According to r²SCAN, Ba2YAlO5(001) surface in No. 14 (terminated by O over O and Ba) has a surface formation energy of 0.95 J/m^2.
According to r²SCAN, YRh3C(110) surface in No. 221 (terminated by a half-occupied layer of Rh over YRhC) has a surface formation energy of 2.01 J/m^2.
According to r²SCAN, MnRh(110) surface in No. 221 (terminated by MnRh over MnRh) has a surface formation energy of 1.95 J/m^2.
At the r²SCAN level, LaCuS2(001) surface in No. 14 (terminated by a half-occupied layer of S over Cu) shows a surface formation energy of 0.61 J/m^2.